SevenNet-l3i5+D3(BJ) (machine-learned potential) run on LiRuF6 (space group P312) finished: Voigt–Reuss–Hill shear modulus = 17.73 GPa, E_VRH = 44.94 GPa, C11 = 52.54 GPa, C12 = 19.04 GPa, C13 = 19.73 GPa, C33 = 70.24 GPa
PET-OMAD-S (machine-learned potential) run on InAu6Mg (space group P-6m2) finished: Voigt–Reuss–Hill shear modulus = 26.11 GPa, E_VRH = 73.45 GPa, C11 = 160.9 GPa, C12 = 117.2 GPa, C13 = 113.3 GPa, C33 = 168.5 GPa